DFT results

r2SCAN with HSE06 band edges gives TiCu2Al on top of diamond(110) (remark: this method failed its lab check) a Schottky barrier height for electrons of 4.45 eV and a Schottky barrier height for holes of 0.84 eV.
DFT (r2SCAN) gives Si(001)/TiSi(101) heterointerface with C atoms occupying Si sites (impurity sheet density 1.69×10¹⁴ cm⁻²) (remark: another sort of site lies lower; a lone dopant may differ; an idealized interface; this method failed its lab check) a Schottky barrier height for electrons of 0.47 eV and a SBH for holes of 0.31 eV.
r2SCAN with HSE06 band edges predicts that Ag on top of In2AsP(001) (remark: this method failed a lab check: a barrier's change between two contacts on one III–V crystal; this method failed a lab check: a barrier's change between two nitrides or other such compounds on Si or Ge) has a Schottky barrier height for electrons of -0.03 eV and a Schottky barrier height for holes of 0.78 eV.
r2SCAN with hybrid band edges predicts that the a-Ti0.7Hf0.3O1.71N0.19/InGaP2 interface (remark: a learned potential made the glass; this method failed its lab check) has an electron injection barrier of 0.681 eV and a hole injection barrier of 1.821 eV.
r2SCAN with HSE06 band edges predicts that Sb on top of InAs(110) (remark: this method failed a lab check: a barrier's change between two contacts on one III–V crystal; this method failed a lab check: a barrier's change between two nitrides or other such compounds on Si or Ge) has a Schottky barrier height for electrons of -0.54 eV and a Schottky barrier height for holes of 0.79 eV.
r2SCAN+rVV10 with HSE06 band edges gives Ir(001) in contact with rutile-type GeO2(100) a Schottky barrier height for electrons of 0.67 eV.
r2SCAN with HSE06 band edges gives HfZn2 on top of ZnO(000-1) (remark: this method failed its lab check) a Schottky barrier height for electrons of 0.07 eV and a Schottky barrier height for holes of 2.43 eV.
r2SCAN with HSE06 band edges predicts that NbAu2 on top of 6H-SiC(0001) (remark: this method failed its lab check) has a Schottky barrier height for electrons of 1.22 eV and a Schottky barrier height for holes of 1.69 eV.
r2SCAN+rVV10 with HSE06 band edges predicts that an Er(10-11) contact on Y2GeO5(10-1) (remark: this method failed a lab check: a barrier's change between two metals on one substrate; 4f levels left out) has a Schottky barrier height for electrons of 0.90 eV and a Schottky barrier height for holes of 4.96 eV.
r2SCAN+rVV10 with HSE06 band edges gives the Ru(10-10)/monolayer MoSSe (S side down) contact (remark: this method failed a lab check: a barrier's change between two contacts, against spectra) a Schottky barrier height for electrons of 0.651 eV and a Schottky barrier height for holes of 1.297 eV.
r2SCAN with HSE06 band edges predicts that ZrRh3 on top of SiGe(110) (remark: this method failed its lab check) has a Schottky barrier height for electrons of 0.81 eV and a Schottky barrier height for holes of 0.23 eV.
r2SCAN+rVV10 with HSE06 band edges predicts that the Cr(110)/monolayer SnSe contact (remark: the sheet didn't stay whole; this method failed a lab check: a barrier's change between two contacts, against spectra) has a Schottky barrier height for electrons of 0.977 eV and a Schottky barrier height for holes of 0.569 eV.
r2SCAN+rVV10 with HSE06 band edges predicts that Fe(110) in contact with Li2SiO3(100) has a Schottky barrier height for electrons of 2.81 eV.
r2SCAN with HSE06 band edges gives Y2C on 6H-SiC(000-1) (remark: this method failed its lab check) a Schottky barrier height for electrons of 2.26 eV and a Schottky barrier height for holes of 0.65 eV.
r2SCAN with HSE06 band edges gives FeSn on top of ZnO(000-1) (remark: this method failed its lab check) a Schottky barrier height for electrons of 0.12 eV and a Schottky barrier height for holes of 2.38 eV.
r2SCAN+rVV10 with HSE06 band edges predicts that Cd(0001) in contact with β-silicon nitride-type Si3N4(10−10) has a Schottky barrier height for electrons of 3.94 eV.